Simulation summary

When LiSr2PdH6 (space group P4/mmm) is calculated with isotropic Eliashberg theory in PBEsol, the T_c (isotropic Migdal–Eliashberg) is 1.7 K.
We ran r²SCAN on the La-Y-Th compound La6YTh (space group P3m1) and found that its V/N is 36.0 Å3/atom.